r2SCAN + spin-orbit coupling run on AlMn2 (space group I4/mmm) finished: m_orb(Mn) for M ∥ c = 0.016 μB, orbital moment per Mn atom (M ∥ a) = 0.011 μB